DFT results

With RPBE, we obtain for a vacancy on the Pd sublattice (VPd) in palladium monosilicide [Pnma] (remark: the same calculation in r2SCAN missed its lab check on diffusion in compounds; a lower path may exist) an a-axis diffusion barrier of 2.04 eV, a diffusion activation energy Q along the a axis, defect formation plus migration, stoichiometric composition at 300 °C of 2.78 eV, an activation energy for migration along [001] of 2.04 eV and an activation enthalpy for diffusion parallel to c, ΔHf + ΔHm, at stoichiometry and 300 °C of 2.78 eV.